Task: estimate the DFT-PBEsol result for Al7P3As3Sb (R3m).
Answer: bulk modulus B0 74 GPa

Q: What does DFT-PBEsol give for RbCd5 (P6/mmm, No. 191)?
A: The bulk modulus B0 is 33 GPa.

Q: What does DFT-PBEsol give for W2MoSi (Ama2, No. 40)?
A: The bulk modulus B0 is 287 GPa.

Q: What does DFT (r2SCAN) give for Ca2MgNSb (P4/mmm, No. 123)?
A: The bulk modulus B0 is 68 GPa.

Task: estimate the HISS result for Ca2PbSb2 (Immm, No. 71).
Answer: bulk modulus B0 44 GPa

Q: What does DFT (r2SCAN) give for YScP2 (P4/mmm, No. 123)?
A: The bulk modulus B0 is 94 GPa.

Q: What does PET-MAD-S 1.6 (machine-learned potential) give for Ra2YAsO6 (Fm-3m, No. 225)?
A: The bulk modulus B0 is 125 GPa.

Task: estimate the DFT (r2SCAN) result for scandium sesquisulfide (C2/m, No. 12).
Answer: bulk modulus B0 62 GPa

Task: estimate the PET-OMAD-S (machine-learned potential) result for CaScSe2 (P4/mmm, No. 123).
Answer: bulk modulus B0 70 GPa

Task: estimate the DFT-PBEsol result for Tl2CdPbBr6 (R3, No. 146).
Answer: bulk modulus B0 24 GPa

Task: estimate the MACE-MPA-0 (machine-learned potential) result for CaLa2SnO6 (R3, No. 146).
Answer: bulk modulus B0 98 GPa

Q: What does DFT (r2SCAN) give for GaBN2 (P-4m2, No. 115)?
A: The bulk modulus B0 is 270 GPa.

Q: What does DFT-PBEsol give for PtAl4Si (P4/mmm, No. 123)?
A: The bulk modulus B0 is 109 GPa.

Q: What does DFT-PBEsol give for In3Al3N2As4 (P3m1, No. 156)?
A: The bulk modulus B0 is 79 GPa.

Q: What does PET-OMAD-S (machine-learned potential) give for CuPb2P3 (Imm2, No. 44)?
A: The bulk modulus B0 is 61 GPa.

Task: estimate the DFT-PBEsol result for Zr2WN3 (Immm).
Answer: bulk modulus B0 302 GPa

Task: estimate the PET-MAD-S 1.6+D3(BJ) (machine-learned potential) result for Mg2Ga2Se5 (P-3m1, No. 164).
Answer: bulk modulus B0 31 GPa

Task: estimate the vdW-DF2 result for LiZnH3 (R-3c, No. 167).
Answer: bulk modulus B0 23 GPa

Q: What does DFT-PBEsol give for Nb4AlGeC2 (P-6m2, No. 187)?
A: The bulk modulus B0 is 193 GPa.

Q: What does GFN1-xTB (tight binding) give for GaAl3BAs5 (R3m, No. 160)?
A: The bulk modulus B0 is 77 GPa.

Q: What does DFT-PBEsol give for GaAlO3 (R-3, No. 148)?
A: The bulk modulus B0 is 230 GPa.

Task: estimate the DFT-PBEsol result for La2Zr2BiPb (Imma).
Answer: bulk modulus B0 68 GPa

Task: estimate the DFT-PBEsol result for K6S2Se (I4/mmm).
Answer: bulk modulus B0 19 GPa

Q: What does PET-MAD-S 1.6 (machine-learned potential) give for BaSrCl4 (P4/mmm, No. 123) (superlattice with a 1 + 1 repeat)?
A: The bulk modulus B0 is 35 GPa.

Q: What does DFT-PBEsol give for MgTiCu2 (Fm-3m, No. 225)?
A: The bulk modulus B0 is 113 GPa.

Task: estimate the DFT-PBEsol result for HfAg2Au (I4/mmm, No. 139).
Answer: bulk modulus B0 149 GPa

Q: What does DFT-PBEsol give for CoPd5 (P-62m, No. 189)?
A: The bulk modulus B0 is 205 GPa.

Task: estimate the rVV10 result for Li2SnI6 (R-3, No. 148).
Answer: bulk modulus B0 17 GPa

Q: What does DFT-PBEsol give for ZnIn2O2Se2 (C2)?
A: The bulk modulus B0 is 48 GPa.

Task: estimate the DFT (r2SCAN) result for AgAl3As2Se2 (P-4m2, No. 115).
Answer: bulk modulus B0 67 GPa

Q: What does DFT-PBEsol give for Sr2Au3Si (R-3m)?
A: The bulk modulus B0 is 80 GPa.

Task: estimate the DFT-PBEsol result for LaPd2Ga (R-3m, No. 166).
Answer: bulk modulus B0 94 GPa